First-principles data

ordered Fe2CoSi0.5Ge0.5 [P-4m2, No. 115], 1:1 superlattice / DFT-LDA / electronic density of states near the Fermi level (within about 0.4 eV) 0.770 states/eV per atom / degree of spin polarisation around EF -11.63 % / highest spin moment of any atom 2.591 μB
PdAuIn3 [P2/m, No. 10], 1:1 superlattice / GGA-PBEsol / electronic density of states near the Fermi level (within about 0.4 eV) 0.297 states/eV per atom
Sc2ZrO [P6_3/mmc, No. 194] / HSE / electronic density of states near the Fermi level (within about 0.4 eV) 0.658 states/eV per atom
Ag2PbSe3 [Cmc2_1, No. 36] / AM05 / electronic density of states near the Fermi level (within about 0.4 eV) 0.482 states/eV per atom
ordered Ta0.5Nb0.5N [Pbcm, No. 57], 2:2 superlattice / r2SCAN-L / electronic density of states near the Fermi level (within about 0.4 eV) 0.189 states/eV per atom
CoFe3PdNi [Pm, No. 6] / HSE / electronic density of states near the Fermi level (within about 0.4 eV) 0.407 states/eV per atom / degree of spin polarisation around EF -55.06 % / highest spin moment of any atom 3.277 μB
ordered Mg0.5Cd0.5Te [P-3m1, No. 164], 3:3 superlattice / DFT-LDA / electronic density of states near the Fermi level (within about 0.4 eV) 0.163 states/eV per atom
HgGeSb2 [I-42d, No. 122] / BLYP / electronic density of states near the Fermi level (within about 0.4 eV) 0.115 states/eV per atom
Ti2PdIrSiGe [P2_1, No. 4], 2:2 superlattice / HSE / electronic density of states near the Fermi level (within about 0.4 eV) 0.404 states/eV per atom
AgCuAuI2Br2 [P-4, No. 81], 2:2 superlattice / GGA-PBEsol / electronic density of states near the Fermi level (within about 0.4 eV) 0.717 states/eV per atom
1T-NbSe2 / DFT-LDA / electronic density of states near the Fermi level (within about 0.4 eV) 0.543 states/eV per atom
TaNbS4 [P-3m1], 1 + 1 superlattice / LDA (VWN) / electronic density of states near the Fermi level (within about 0.4 eV) 0.501 states/eV per atom